{"compound": "In2AlSb2As", "space_group": "Imm2, no. 44", "system": "(100) face, 4.4 Å thick", "method": "r2SCAN+D3(BJ)", "ionisation energy [eV]": 5.2}
{"compound": "ZrTiO4", "space_group": "P21/m", "system": "(010) surface, 7.7 Å film", "method": "r²SCAN", "ionisation energy [eV]": 7.7}
{"compound": "Zn5Se4Te", "space_group": "I-4m2, no. 119", "system": "(100) face, 4.1 Å thick", "method": "BLYP+D3(BJ)", "ionisation energy [eV]": 5.0}
{"compound": "stishovite (SiO2)", "system": "(100) face, 4.2 Å thick", "method": "r2SCAN+rVV10", "ionisation energy [eV]": 9.3, "lab value": "SiO2 (amorphous): ionisation energy = 9.4 eV"}